According to r²SCAN+U, O3-type KCrO2 (at a temperature of 600 K) has a median speed (heat carriers along the best direction) of 3.0 km/s and a median lifetime (heat carriers along the best direction) of 2.4 ps. At the r2SCAN level, SrTb2S4 (No. 62) (at a temperature of 300 K) shows a median speed (heat carriers along the worst direction) of 1.5 km/s and a median lifetime (heat carriers along the worst direction) of 13 ps. According to r2SCAN, MgRuO4 (No. 13) (at a temperature of 600 K) has a median speed (heat carriers along the worst direction) of 2.3 km/s and a median lifetime (heat carriers along the worst direction) of 2.9 ps. According to r²SCAN+rVV10, AlGeS (No. 166) (at a temperature of 300 K) has a median speed (heat carriers along the worst direction) of 1.7 km/s and a median lifetime (heat carriers along the worst direction) of 160 ps. At the r²SCAN+rVV10 level, YBiTe3 (P21/m) (at 300 K) shows a median speed (heat carriers along the worst direction) of 0.94 km/s and a median lifetime (heat carriers along the worst direction) of 46 ps. According to r²SCAN+U+rVV10, CoS2O6F2 (P-3) (at 300 K) has a median speed (heat carriers along the worst direction) of 1.3 km/s and a median lifetime (heat carriers along the worst direction) of 9.3 ps. At the r²SCAN+rVV10 level, Bi4SnTe7 (No. 164) (at a temperature of 300 K) shows a median speed (heat carriers along the worst direction) of 0.81 km/s and a median lifetime (heat carriers along the worst direction) of 43 ps. At the r2SCAN level, BaSn(BO3)2 (No. 148) (at a temperature of 300 K) shows a median speed (heat carriers along the best direction) of 2.2 km/s and a median lifetime (heat carriers along the best direction) of 9.9 ps.